Computed values

Formula  Symmetry  Functional  Result
Zr3GaO  Cmcm  r2SCAN  defect-free London length λ_L 70 nm; intrinsic coherence length ξ_0 (r²SCAN, SOC-corrected where applicable) 434 nm; λ⟨ω²⟩ (r2SCAN, with any SOC correction) 252 meV²; ω_log (r2SCAN, with any SOC correction) 19.1 meV
Ti4Al2CO  P-3m1  r2SCAN  defect-free London length λ_L 82 nm; intrinsic coherence length ξ_0 (r²SCAN, SOC-corrected where applicable) 1551 nm; λ⟨ω²⟩ (r2SCAN, with any SOC correction) 414 meV²; ω_log (r2SCAN, with any SOC correction) 27.6 meV
RhGe  Pnma  PBEsol  defect-free London length λ_L 70 nm; ξ_clean 160 nm; relative spread of the superconducting gap Δ_k across the Fermi surface 71 %